| Formula | Space group | System | Method | DOS near E_F (about ±0.2 eV) [states/eV per atom] |
|---|---|---|---|---|
| Au4Nb | - | (0001) film, approx. thickness: 12 Å, orientation: {111} (parent cubic basis), substitution: Hg for outermost Au | HSEsol | 0.420 |
| Ru4Mo3W | #187 | (11-20) face, 4.1 Å slab | PBEsol | 1.295 |